Computed values

hexagonal titanium diselenide (P6_3/mmc), two-dimensional structure, 1-layer-thick film by r2SCAN+D3(BJ) => formation energy -1.2 eV/atom
triclinic Ca-Li compound Ca5Li (P-1) by HISS (remark: doubtful) => density of states within about 0.4 eV of the Fermi level 0.829 states/eV per atom
tetragonal CrBO4 (I-4) by DFT (PBEsol) => formation energy -2.0 eV/atom
tetragonal zirconium monosulfide (P4/nmm), (100) surface plane, slab thickness = 5.4 Å by hybrid DFT (HSE06) (remark: doubtful: the cell's symmetry or starting geometry may have kept it from a lower structure) => work function 3.5 eV
Ni2CuAl2 (R3m) by DFT (LDA) => density of states within about 0.2 eV of the Fermi level 0.476 states/eV per atom
tetragonal BaAuZn2Si (barium gold zinc silicide) (I4mm), (100) surface plane, slab thickness = 8.8 Å by DFT (LDA) (remark: doubtful: it includes the strain energy of another functional's geometry) => surface energy 1.0 J/m2
tetragonal Co-Cu-Al compound CoCu6Al (P4/mmm) by HISS => density of states within about 0.4 eV of the Fermi level 0.235 states/eV per atom, largest spin moment on one atom 1.980 μB
rhombohedral Zn5S3Te2 (R3m), Bi incorporated on the S sublattice (Bi_S) (site 3 of 3), on 1 of 12 sublattice sites by DFT (LDA) (remark: doubtful: the moment doesn't fit the electron count, so bands are partly filled on this k-mesh) => net spin moment of the cell 0.555 μB, largest spin moment on one atom 0.186 μB
tetragonal Ru-Pt-Ni-Al compound Ru2Pt2NiAl5 (P4/mmm), (110) surface plane, slab thickness = 4.3 Å by optPBE-vdW (remark: doubtful) => density of states within about 0.2 eV of the Fermi level 0.746 states/eV per atom
tetragonal Zr-Fe-Co compound Zr5Fe4Co (P4/mmm) by MACE-MPA-0 (machine-learned potential) => elastic constant C44 37.89 GPa, Poisson's ratio (Hill average) 0.328, longitudinal speed of sound in a polycrystal 5.066 km/s, transverse speed of sound in a polycrystal 2.562 km/s, elastic Debye temperature 338.9 K
triclinic Hf3Ni4As4 (hafnium nickel arsenide) (P1), Sn incorporated on the As sublattice (Sn_As) (site 1 of 4), on 1 of 12 sublattice sites by mBEEF => density of states within about 0.4 eV of the Fermi level 0.351 states/eV per atom
D022 vanadium trialuminide, Li incorporated on the vanadium sublattice (Li_V), on 1 of 9 sublattice sites by WC => density of states within about 0.4 eV of the Fermi level 0.329 states/eV per atom
RuNi4 (I4/m) by BLYP => density of states within about 0.2 eV of the Fermi level 1.534 states/eV per atom
Ir2ZnAl, (110) film, about 13 Å thick, with Cu for the outermost Ir by vdW-DF-C09 => work function 4.6 eV
rhombohedral La2ZnPtO6 (lanthanum zinc platinum oxide) (R-3), (11-20) surface plane, slab thickness = 5.7 Å by HISS+SOC => electron affinity 4.2 eV
Sc4As3S (Cmmm) by DFT (PBEsol) => density of states within about 0.4 eV of the Fermi level 0.256 states/eV per atom
Cs2Ga2As2O, (110) slab, film thickness ~8 Å, plane indexed on the ordered lattice, K replacing the outermost Cs atoms by HISS => computed band gap 2.1 eV
tetragonal AgBSe2 (I-42d), (110) surface plane, slab thickness = 10.0 Å by TM => ionization potential 5.4 eV
tetragonal Y-Mn-Fe compound YMn8Fe4 (I4/mmm), neutral Fe-on-Mn antisite (Fe_Mn) (14-fold site), pure-element reservoirs, 26-atom supercell by PET-OMat-S (machine-learned potential) => formation energy 0.2 eV
monoclinic BaAu4As2 (barium gold arsenide) (C2/m) by OFR2 => density of states within about 0.2 eV of the Fermi level 0.276 states/eV per atom
trigonal HfP2O6F2 (P-3m1) by rVV10 => bulk modulus 39 GPa
orthorhombic NaBi3O4Br2 (Amm2), (110) surface plane, slab thickness = 3.9 Å by DFT (PBEsol) => electron affinity 3.0 eV
cubic V3Ga2C (vanadium gallium carbide) (P4_132), Si incorporated on the Ga sublattice (Si_Ga), on 1 of 8 sublattice sites by hybrid DFT (HSE06) (remark: doubtful: it includes the strain energy of another functional's geometry) => substitution energy 0.0 eV
monoclinic Hf4VS8Se2 (Cm), two-dimensional structure, 1-layer-thick film by HISS => computed band gap 1.3 eV